First-principles data

According to SOGGA, Co4NiCu [P3m1, #156] has a density of states within about 0.2 eV of the Fermi energy of 0.996 states/eV per atom, a spin polarization near the Fermi level of -67.66 % and a maximum local spin moment of 1.636 Bohr magnetons. At the HSE12s level, the (010) face of Y3Co2Sn3 [C2/m, #12] (film thickness 10.8 Å) shows a density of states within about 0.2 eV of the Fermi energy of 0.579 states/eV per atom.